Computed values

Co6ScGe4Si2 (10-11) in P6/mmm, 7.4 Å film by PET-OMat-S (machine-learned potential) => γ_surf 1.6 J m-2
Ga2InAs3 (110) in C222_1, 11.0 Å film by PET-OMAD-S (machine-learned potential) => γ_surf 0.8 J m-2
Co3WTi4 (110) in P4/mmm, 8.5 Å film by EAM (force field) => γ_surf 1.8 J m-2
epsilon-nickel nitride (11-20), 4.5 Å film by DFT-r2SCAN => γ_surf 2.0 J m-2
Cd5SSe4 (100) in I-4, 19.1 Å film by DFT-PBEsol => γ_surf 0.6 J m-2
NiAgSe3 in C2/m, (010) surface, 17.3 Å film by DFT-HSE06 (remark: doubtful: it includes the strain energy of another functional's geometry) => γ_surf 0.7 J m-2
Ba3CrN3 in P63/m, (0001) surface, 10.8 Å film by WC (remark: doubtful: it includes the strain energy of another functional's geometry) => γ_surf 0.7 J m-2
Hg3MgTe4 (11-20) in R3m, 11.5 Å film by DFT-r2SCAN => γ_surf 0.2 J m-2
AlBa2SiP (010) in P2_1/m, 13.0 Å film by DFT-HSE06 => γ_surf 0.7 J m-2
AlCoIrHf (110) in F-43m, 8.7 Å film by HISS (remark: doubtful: it includes the strain energy of another functional's geometry) => γ_surf 2.4 J m-2
BiSn2Au3 (010) in P2_1/m, 8.4 Å film by DFT-r2SCAN => γ_surf 0.5 J m-2
IrBaP (001) in Cmce, 3.8 Å film by DFT-PBEsol => γ_surf 1.2 J m-2
FeLa3C3 (100) in Cmcm, 8.6 Å film by PET-OMat-S (machine-learned potential) => γ_surf 1.0 J m-2
Bi2AuCa (101) in P4/nmm, 12.6 Å film by DFT (LDA) (remark: doubtful: it includes the strain energy of another functional's geometry) => γ_surf 0.7 J m-2
CuLaO3 (010) in Ama2, 12.7 Å film by DFT-r2SCAN => γ_surf 1.1 J m-2
SnZnRh (110) in F-43m, 4.3 Å film by DFT-PBEsol => γ_surf 1.1 J m-2